Computed values

We ran r²SCAN on Sr4PdPt (P4/mmm) and found that its bulk modulus B is 33 GPa.
We ran r2SCAN+rVV10 on RbGdCdSe3 (Cmcm) and found that its effective mass of electrons along the crystallographic c axis is 19 m0 and its me* along a is 29 m0.
When Sr3Th2PuAs6 (C2/m) is calculated with r2SCAN+rVV10, the magnetization M is 0.00 μB per atom.
We ran r2SCAN+rVV10 on K3TlPa2Te6 (C2/m) and found that its CBM effective mass is 15.00 m0.
When Ag4GaAl3 (C2/m) is calculated with r²SCAN, the C46 is -9.2 GPa.
When Sc4Mg3Sn (R-3m) is calculated with r²SCAN, the Sn-site Vzz is -2.04 ×10²¹ V/m² and the Sn quadrupolar asymmetry parameter ηQ is 0.28.
When NiCuIn4 (I4/mcm) is calculated with r²SCAN, the n(Ni 3d) per atom summed over filled states is 9.0, the normalized first moment of the occupied Ni 3d projected density of states about EF is -1.91 eV, the n(Cu 3d) per atom summed over filled states is 9.7, the normalized first moment of the occupied Cu 3d projected density of states about EF is -3.50 eV, the n(In 5s) per atom summed over filled states is 1.2 and the normalized first moment of the occupied In 5s projected density of states about EF is -5.59 eV.
When Co4Sb3As (Pmm2) is calculated with r²SCAN, the minimum cobalt–arsenic bond distance d_min is 2.43 angstrom, the minimum Co–Co interatomic distance is 2.46 angstrom and the minimum cobalt–antimony bond distance d_min is 2.51 angstrom.
We ran r²SCAN on Ti2IrB2 (P4/mbm) and found that its calculated band-gap energy is 0.00 eV.
We ran r2SCAN+rVV10 shifted to the HSE06 gap on MnSn2SbTe5 (Cmc2_1) and found that its static refractive index n(0) is 5.35, its ε_inf is 28.7, its index of refraction n for 589 nm light is 4.02, its long-wavelength birefringence is 0.800, its refractive-index anisotropy at 589 nm is 0.696 and its E_onset (direct absorption, α = 1/μm) is 0.46 eV.
When Ti3Mn2Al3 (Immm) is calculated with r²SCAN, the avg. Bader vol. (Ti) is 12.4 Å3, the avg. Bader vol. (Mn) is 16.4 Å3 and the avg. Bader vol. (Al) is 17.5 Å3.
We ran r²SCAN on Ru5PtGa6 (Immm) and found that its absorptive part of the interband relative permittivity at 0.5 eV is 58, its absorptive part of the interband relative permittivity at 0.75 eV is 20, its absorptive part of the interband relative permittivity at 1 eV is 11, its absorptive part of the interband relative permittivity at 1.25 eV is 7.6, its absorptive part of the interband relative permittivity at 1.5 eV is 6.3 and its absorptive part of the interband relative permittivity at 2 eV is 9.0.
When HfRhGa5 (P4/mmm) is calculated with r²SCAN, the n(Ga 4p) per atom summed over filled states is 2.0 and the normalized first moment of the occupied Ga 4p projected density of states about EF is -4.30 eV.
We ran r²SCAN on Y2InGa9 (P4/mmm) and found that its avg. Bader vol. (Y) is 15.4 Å3, its avg. Bader vol. (In) is 20.8 Å3 and its avg. Bader vol. (Ga) is 20.4 Å3.
When LiNiPtO4 (Imma) is calculated with HSE, the largest sphere-integrated Ni moment magnitude is 0.94 μB.
When Bi3AsO7 (P-1) is calculated with r²SCAN, the atomic volume is 14.2 Å3/atom.